First-principles data

amorphous oxide with a metal composition of In:Ga:Zn = 1:4:1, O atom (neighbours Ga at 1.81 Å (which has 4 O), Ga at 1.90 Å (3 O), Ga at 2.04 Å (5 O); 2.89 Å from the defect) at an O vacancy (charge 0; the missing O was bonded to 1 In and 2 Ga; nearest metals Ga at 1.3 Å, Ga at 1.6 Å, In at 2.2 Å, In at 3.4 Å and Ga at 3.4 Å)
functional: r2SCAN with half a core hole
remark: such values missed their lab check; a learned potential made the glass
O K-edge onset energy relative to that of the same atom in the defect-free cell: -0.26 eV
shift in the center of gravity of the O K-edge absorption relative to the same atom without the defect: 0.04 eV

SiH₂CH₃ adsorbed on (100)-oriented CoSi with Co/Si termination after predeposition of 13.7 Si atoms/nm², periodic surface cell of 1.17 square nanometres
functional: r2SCAN+rVV10//rev-vdW-DF2
remark: the same calculation in rev-vdW-DF2 missed its lab check on clean surfaces; the slab's lower magnetic state isn't used
ΔE_f (vs. CH₄(g), SiH₄(g), H₂(g)): -0.60 eV
change in E_ads with respect to the pristine surface (positive = less strongly bound): 0.65 eV

amorphous ternary oxide containing gallium and zinc in a mole ratio of 1 to 2, O atom (bonded to 2 Ga and 2 Zn; 2.84 Å from the defect) at an O vacancy holding two H (charge 0; as two H on metals; the missing O was bonded to 2 Ga and 1 Zn; nearest metals Zn at 1.7 Å, Ga at 2.3 Å, Ga at 2.3 Å, Zn at 3.4 Å and Ga at 3.4 Å)
functional: HSE06 on r2SCAN geometries
remark: such values missed their lab check; a learned potential made the glass
¹⁷O QCC (C_Q): 2.50 MHz

HfC in Fm-3m, interstitial B, most stable site, B next to 3 C and 1 Hf, B taken from α-rhombohedral B
functional: PBEsol on rescaled r2SCAN geometries
remark: not checked against measurements
solution energy without ZPE correction: 2.76 eV

MFM capacitor at V = 0 (film: Pca21 HfO₂ (111), both electrodes: Ru (0001)), 6 cation planes thick, hcp Ru strained to fit the film, abrupt single-domain model, polarization counted from cubic fluorite, with 1/2 O removed for each outermost cation at its top interface, polarized toward the top interface
functional: r2SCAN+rVV10
remark: not checked against measurements
out-of-plane polarization at the film center normalized to the bulk value: 93 %

F-terminated Si(100)-(2×1) (one F per dimer atom), Ti atom (bonded to 4 N, and to F of the surface) of intact adsorbed Ti(NMe2)4, adsorbate coverage of 0.85 per nm²
functional: HSE06 ΔSCF on r2SCAN+rVV10 geometries
remark: its lab check passed, but had no case like this; partly dissociated, with a bond stretched by over 18%; its calibration, in a metal, may not carry over; at best metastable, as a reacted form is lower; less sure for a transition metal in a compound
binding energy E_b of the titanium 2p3/2 level with respect to the vacuum level of the surface without adsorbates (calibrated to one measured line): 461.90 eV

single Ir atom adsorbed at a close-packed step of Pt(100)
functional: transition-state theory on PBEsol with r2SCAN+rVV10's prefactor
remark: the same calculation in r2SCAN+rVV10 missed its lab check on barriers; the adatom is metastable, as it's lower once it enters or rearranges the surface; functionals disagree on its spin
periphery-diffusion hopping rate per path along the foot of the step at 25 °C: 2.8e-05 s⁻¹
periphery-diffusion hopping rate per path along the foot of the step at 100 °C: 0.076 s⁻¹
periphery-diffusion hopping rate per path along the foot of the step at 250 °C: 640 s⁻¹
periphery-diffusion hopping rate per path along the foot of the step at 400 °C: 95000 s⁻¹

(V_O + 2H) defect near the interface of Al₂O₃ with the GaN(0001) substrate, a-Al₂O₃/GaN(0001) Ga-face, interface 1, 4.8 Å into the a-Al₂O₃
functional: HSE06 hybrid DFT
remark: one site in one model; a lower state of another sort isn't counted; a lower structure may be missing; includes a wider rearrangement of the stack; not checked against measurements
binding energy (positive if bound) relative to 2 separate atoms of interstitial H 5.1 Å into the amorphous Al2O3 (Fermi level at mid-gap of GaN): -0.89 eV